Compound  Space group  System  Theory  Result
ZnSnN2 (zinc tin nitride)  I-42d, #122  temperature: 300  Boltzmann equation in PET-MAD, on a structure that the potential relaxed and DFT didn't  off-diagonal share of the lattice thermal conductivity at room temperature in an MLIP-based BTE calculation 1 %; relative contribution of four-phonon processes to the scattering of heat-carrying modes at room temperature, from the Boltzmann transport equation with a machine-learned potential 5 %; phonon MFP at 50% of cumulative κ_L at room temperature from the Boltzmann transport equation with an MLIP 181.3 nm
barium copper fluoride (BaCuF4)  Cmc21, #36  -  DFT-HSE06  calculated lowest direct bandgap 4.51 eV